Simulation summary

When the (110) RbK2P surface (Fm-3m, no. 225) (t_film = 8.4 Å) is calculated with MS1 (remark: doubtful: it includes the strain energy of another functional's geometry), the E_surf is 0.3 J m-2.
We ran GGA-PBEsol on the neutral Ga vacancy (site 3 of 4) in In3Ga4AsSb6 (Cm, no. 8) (calculated in a cell of 42 atoms) (remark: doubtful) and found that its net magnetic moment of the simulation cell (spin only) is 0.361 μB and its highest spin moment of any atom is 0.042 μB.
We ran PET-OMAD-S (machine-learned potential) on the neutral Au vacancy in CaAu2Si2 (I4/mmm, no. 139) (25-atom simulation cell, with respect to the elemental phases) and found that its formation energy is 1.0 eV.
We ran WC on Ag5Al (C2/m, no. 12) and found that its average DOS within approximately ±0.4 eV of the Fermi level is 0.267 states/eV per atom.
When the (110) NiAu4 surface (I4/m, no. 87) (t_film = 8.9 Å) is calculated with AM05, the work function φ is 5.0 eV.
When the (110) HfZr2Cu surface (P4/mmm, no. 123) (t_film = 11.1 Å) is calculated with GGA-PBEsol, the calculated band gap is 0.0 eV.
When Pb incorporated on the Ti sublattice in cubic Laves phase TiCo2 (1-in-8 replacement) is calculated with r²SCAN, the a is 6.625 Å, the mean dopant–neighbour distance over the 16 closest atoms is 2.840 Å and the change in average atomic volume is 2.132 %.
We ran rev-vdW-DF2 on Li substituting for Mg (8-fold site) in Mg5Au3 (P63/mcm) (1 in 20) (remark: doubtful) and found that its average DOS within approximately ±0.4 eV of the Fermi level is 0.318 states/eV per atom.
We ran GGA-PBEsol on the (110) Co2ZnSi surface (P4/mmm, no. 123) (t_film = 3.8 Å) and found that its E_surf is 2.3 J m-2.
When Ti incorporated on the Sc sublattice (site 1 of 2) in scandium sesquisulfide (Fddd, no. 70) (1-in-16 replacement) is calculated with DD-r²SCANH, the net magnetic moment of the simulation cell (spin only) is 1 μB and the highest spin moment of any atom is 0.811 μB.
When a two-dimensional (2D) nanosheet of BiTe2Br4 (P-1, no. 2) (1-layer slab) is calculated with HISS+SOC, the conduction band minimum below the vacuum level is 5.8 eV.
When Mg2CuAl (P63/mmc) is calculated with GGA-PBEsol, the mean atomic volume is 17 Å³ per atom.